Simulation summary

| Compound | Symmetry | Case | Method | Remark | Result |
|---|---|---|---|---|---|
| CoO/Co(0001) | - | - | RPBE//rev-vdW-DF2 | the same calculation in rev-vdW-DF2 missed its lab check | adsorption energy E_ads (negative = bound) -3.54 eV; formation energy E_f with respect to solid cobalt and gaseous H2O and H2 1.32 eV |
| the aqueous cleavage of the Mo-O bond of MoO2(OH)-OMoO2OH (a cluster model of MoO3) by H2PO4⁻ | - | 3 further explicit waters, etchant at 1 mol/L, a path on which the metal first binds the new group | r2SCAN-D4/SMD//B3LYP-D4 | this method missed its lab check; the vibrations don't confirm a saddle; the metal has fewer neighbors than in many solids, so may react far more easily than its film; the metal may hold too few waters; ωB97M-V's barriers on metals are below measured ones; forms with a further bridge, which can be much lower, were left out | Gibbs energy of activation at 25 °C taken as the largest increase from the reactants or any preceding minimum 29.0 kJ mol⁻¹; log10 k (Eyring, per bond, k in s⁻¹, 25 °C, 1 M etchant) 7.7 |
| CHF=CF → C2HF + F (gas phase) | - | parent molecule: 1,2-difluorovinyl radical | ωB97M-V//ωB97X-D3(BJ) | not checked against measurements | bond dissociation energy D_0 2.37 eV |
| amorphous multicomponent oxide with In, Ga and Zn cations in a mole ratio of 2:1:2 | - | Zn atom (with a share of the trapped electrons; neighbours O at 1.92, 1.97 and 2.08 Å; nearest metal Zn at 2.41 Å; 2.92 Å from the defect) at an O vacancy holding one H (charge -1; as H on metal; the missing O was bonded to 2 In and 2 Zn; nearest metals In at 2.2 Å, In at 2.2 Å, Zn at 2.5 Å, Zn at 2.9 Å and Zn at 3.0 Å) | DFT-r2SCAN | such values missed their lab check; a learned potential made the glass; it may ionize in a larger cell; metals trap two of the electrons, and in HSE06 such forms are almost never as stable as charge +1; includes a lasting rearrangement of the glass | zinc-67 quadrupolar coupling C_Q -23.9 MHz; quadrupolar asymmetry 0.33 |
| aqueous conversion of [Ta(NH2O)(OH)4(H2O)] (distorted pentagonal bipyramidal, singlet, ligand bound by 1 O on N and 1 amine N) to [Ta(NH2OH)(OH)5] (octahedral, singlet, ligand bound by 1 amine N, protonated at O on N) | - | balanced by liquid water; ligand, in any protonation state: hydroxylamine | PBE0-D3(BJ)/SMD//B3LYP-D4 with no outer waters | not checked against measurements | change in standard Gibbs free energy at 25 °C 13.9 kJ mol⁻¹ |
| vacant O site near the boundary between non-crystalline Al2O3 and non-crystalline InGa3Zn2O8 | - | 0.3 Å into the amorphous InGa3Zn2O8 from interface 1, total charge +2, reaction: H in the O vacancy + H on a nearby anion → the vacancy + H2 | HISS + transition-state theory with a kT/h prefactor | one path at one site in one model; not checked against measurements | common logarithm of the forward rate coefficient in s⁻¹, with zero-point correction, at 125 °C -12.3; common logarithm of the forward rate coefficient in s⁻¹, with zero-point correction, at 400 °C -1.8; log10 kr (s⁻¹, ZPE-corrected, T = 125 °C) 3.8; log10 kr (s⁻¹, ZPE-corrected, T = 400 °C) 7.7 |
| a shorted capacitor of wurtzite Al0.67Sc0.33N (0001) between Pt(111) electrodes | - | 8 cation planes thick, ordered alloy with zigzag chains of the rarer cation, fcc Pt strained to fit the film, abrupt single-domain model, with Al in place of all the outermost cations at its top interface, at the bottom electrode | r2SCAN+rVV10 | this method missed its lab check; includes any change in the interface's bonding | change in electron Schottky barrier height on polarization reversal (P away from minus toward the electrode) -0.44 eV; change in electron barrier height on polarisation reversal (away from the electrode minus towards it, rescaled to a thick film) -0.44 eV; effective screening length of the electrodes -0.018 Å |
| Mo substituting for Rh at the Σ5 (310)[001] symmetric tilt grain boundary in CsCl-type RhAl | - | most stable site, one solute atom per 0.84 nm² | DFT-r2SCAN | - | smallest Mo-Al spacing around the Mo solute 2.68 Å; smallest Mo-Rh spacing around the Mo solute 3.01 Å; Hirshfeld magnetic moment of the Mo solute 0.00 μB; V_Voronoi of the Mo solute 15.6 Å^3 |
| reaction Mo(N(CH3)2)2N* + H* → Mo(N(CH3)2)N* + HN(CH3)2* on Mo/N-terminated β-Mo2N(001) | - | - | r2SCAN+rVV10//rev-vdW-DF2 | this method puts whole depositions too far uphill | reaction energy relative to isolated adsorbed species, without coadsorbate interactions 0.75 eV |
| zircon-type HfSiO4 | - | tungsten interstitial | DFT-r2SCAN | the spin is unsure; a lower state may be missing | unpaired electron number in the q = -1 state 1; unpaired electron number in the q = -2 state 0.0; unpaired electron number in the q = -4 state 0.0; local magnetic moment on the W atom in charge state +5, within its PAW sphere 0.78 μB; local magnetic moment on the W atom in charge state +3, within its PAW sphere 2.25 μB; local magnetic moment on the W atom in charge state +2, within its PAW sphere 1.62 μB |
| CHNH2 adsorbed on Mo(321) | - | - | rev-vdW-DF2 | - | adsorbate net charge from Bader charge analysis -0.54 e; ΔΦ upon adsorption (1 adsorbate per 1.11 nm²) -0.43 eV; highest harmonic vibrational frequency of the adsorbate 3433 cm⁻¹ |
| SiO2(101) (α-cristobalite, 4.9 single silanols/nm²) | - | band of the torsion of OH bonded to Si (one mode per cell) at the reacting site after the step O-HfCl3* + N2H4 → O-HfCl2(NHNH2)* + HCl (earlier: HfCl4 binds at O-H and loses Cl as HCl), slab model with a cell area of 1.6 nm² | DFT-PBEsol | not checked against measurements; the product may have lower forms | per-cell infrared absorption intensity for light polarized normal to the surface 3.4 km/mol |
| free-standing Hf0.5Zr0.5O2 slab (parent phase: polar orthorhombic Pca21, orientation: (011), cation layers: 8) | - | P ∥ c, alternating Hf/Zr planes, 1×2 cell, 3 OH⁻ (+ face) and 3 H⁺ (− face) adsorbed per 75 Å² | one-shot HSE06 on r2SCAN+rVV10 orbitals and geometries | this method missed its lab check; it may have no barrier to the lower form; sensitive to the arrangement of H; only metastable; the k-mesh can miss a band edge | depth of the bulk valence band maximum below the vacuum level of the positive polar face 7.59 eV; ionisation potential from the bulk valence band maximum at the negatively polarised face 7.51 eV |
| bare C54-TiSi2(001) | - | surface Ti atom (bonded to 8 Si, and to Cl and Al of the adsorbate; 0.1 Å above the adsorbate-free surface's top heavy atom) beside reacted AlCl3 (inserted into a surface bond), coverage 0.64 per nm² | PBEsol ΔSCF on r2SCAN+rVV10 geometries | its lab check passed, but had no case like this; the thin slab distorts; the surface is metastable, as it has a lower form; other products may be lower | Ti 2p3/2 binding energy shift relative to the substrate peak 0.73 eV |
| Si | Fd-3m | Fe_i at the core of the undissociated 60° dislocation, Burgers vector 1/2⟨110⟩, line along ⟨110⟩, glide plane (111), core structure: glide set, with a 5/7 ring and its core atoms paired along the line, one defect per 15.4 Å of line | HSE06 on r2SCAN geometries | the same calculation in r2SCAN missed its lab check | dislocation binding energy of the defect with charge +1, positive if attractive 0.18 eV; dislocation binding energy of the defect with charge 0, positive if attractive 0.27 eV |
| MgO | - | phosphorus incorporated on the oxygen sublattice, total spin moment of 1 μB in the +2 charge state and 2 μB in the +1 charge state | HISS | one charge is never the lowest (negative U) | mass-weighted displacement ΔQ between charge states +2 and +1 5.07 amu^½ Å; largest single-atom relaxation between charge states +2 and +1 0.77 Å |
| single gas-phase pair of neutral Sc and Ga atoms | - | spin treatment: unrestricted, state: lowest found | scalar-relativistic Hartree-Fock | unlike r2SCAN's | difference between the numbers of majority- and minority-spin electrons at 1.8 Å 4; difference between the numbers of majority- and minority-spin electrons at 2.4 Å 4 |
| native oxide of tungsten, modeled as amorphous WO3 with 4.1 OH per nm² | - | reaction O-H* + Hf(MeCp)2Me(OMe) → O-Hf(MeCp)2Me* + MeOH (Hf(MeCp)2Me(OMe) = methoxo(methyl)bis(methylcyclopentadienyl)hafnium), 1.46 nm² periodic slab model | r2SCAN+rVV10 | one patch of a glass that a learned potential made | d(Hf–O) of the new bond in the product 2.06 Å |
| amorphous InGaZnO4 | - | In atom (bonded to 6 O at 2.07 to 2.34 Å), defect-free, quenched sample 2 | HSE06 on r2SCAN geometries | such values missed their lab check, which had only other elements; a learned potential made the glass | indium-115 quadrupolar coupling C_Q 204 MHz |
| AlN (wurtzite), Ca content 8.33% and Hf content 8.33% of cation sites | - | (0001) film, biaxial strain ε = -1%, one quasi-random cation arrangement in an Al40Ca4Hf4N48 cell | r2SCAN+rVV10 | this method missed its lab check | in-plane optical dielectric constant (perpendicular to c) 4.59; high-frequency dielectric constant parallel to the c axis 4.82 |
| reaction Ru(EtCp)2(g) + 5/2 CH3OH(g) → Ru(s) + 7 C2H4(g) + 5/2 CO(g) | - | - | r2SCAN+rVV10//rev-vdW-DF2 | this method missed its lab check, putting depositions too far uphill | ΔE_elec of reaction 6.94 eV; Gibbs free energy of reaction at 200 °C and 1 bar partial pressure of each gas 1.57 eV; Gibbs free energy of reaction at 300 °C and 1 bar partial pressure of each gas 0.58 eV; Gibbs free energy of reaction at 400 °C and 1 bar partial pressure of each gas -0.40 eV |
| gaseous TaO2F | - | name: fluorodioxotantalum | ωB97X-D3(BJ) | - | Ta partial atomic charge (Hirshfeld) 1.08 e; Hirshfeld (stockholder) charge of each O atom -0.42 e; F partial atomic charge (Hirshfeld) -0.25 e |
| tetragonal (P42/nmc) phase of ZrO2 doped with Y on 6.25% of cation sites, with 1.56% of the O sites vacant for charge compensation | - | εxx = εyy = +3% referred to the polar phase's (111) plane, this phase's own lowest-energy orientation, one SQS realization, Zr30Y2O63 | DFT-PBEsol | the same calculation in r2SCAN+rVV10 missed its lab check; the tetragonal cell is distorted, and is tetragonal only on average | average low-frequency dielectric constant at constant strain 48.8; out-of-plane static permittivity at fixed strain, fourfold axis about 55° from the film normal 28.5; smallest principal component of the clamped static dielectric tensor 22.0; median principal value of the static relative permittivity tensor, constant strain 41.9; largest principal static relative permittivity ε^S 82.5 |
| gas-phase dissociation WOF4(NHMe2)⁺ (in loosely held pieces) → WOF3(NHMe2) + F⁺ | - | - | ωB97M-V//ωB97X-D3(BJ) | not checked against measurements | dissociation energy (T = 0 K) 13.20 eV |